Crystal, Space group, Method, Remark, Result
GaCoMn, No. 129, DFT (r2SCAN), the magnetic order is undecided, maximum local moment m_max 3.51 μ_B; volume magnetization μ0M 0.29 T; absolute spin polarisation at the Fermi level 12 %; E(lowest non-FM order) − E(FM) -136 meV per magnetic atom
SrCo6O11, P63/mmc, DFT (r2SCAN), the magnetic order is undecided, maximum local moment m_max 2.62 μ_B; volume magnetization μ0M 0.42 T; E(lowest non-FM order) − E(FM) 2 meV per magnetic atom